First-principles data

When Ba5Te2O11 [Immm] is calculated with HSE06, the calculated minimum vertical gap between the valence and conduction bands is 3.82 eV.